Formula & Space group & Method & Phonon frequency ω of the mode with the highest Raman intensity [cm^-1] & Integrated intensity of the strongest Raman line as a percentage of the total & Scattering efficiency of the most intense Raman band [×10⁻⁹ per cm per sr] & sum of the scattering efficiencies of all Raman lines [×10⁻⁹ per cm per sr] & Average electronic dielectric constant \\
\hline
Al₂Zn₃Se₆ & No. 146 & DFT-r2SCAN & 124 & 44 & 540 & 1200 & 5.79 \\
C₄H₇KO₆ & No. 9 & r²SCAN+rVV10 and r²SCAN & 3022 & 12 & 42 & 340 & 2.35 \\
ordered Mg₀.₅Zn₀.₅Se & No. 31 & r²SCAN+rVV10 and r²SCAN & 61 & 22 & 23 & 100 & 5.19 \\
BaSF₆ & No. 5 & DFT-r2SCAN & 457 & 17 & 52 & 310 & 2.43 \\
ordered RuSe₀.₅S₁.₅ & No. 4 & DFT-r2SCAN & 328 & 23 & 3300 & 14000 & 14.99 \\
C2H2CaO4 & P43212 & r²SCAN+rVV10 and r²SCAN & 108 & 23 & 89 & 380 & 2.43 \\
Al4SbAs3 & P-43m & r²SCAN+rVV10 and r²SCAN & 347 & 49 & 840 & 1700 & 8.80 \\
IrPS & No. 198 & DFT-r2SCAN & 434 & 34 & 770 & 2300 & 13.02 \\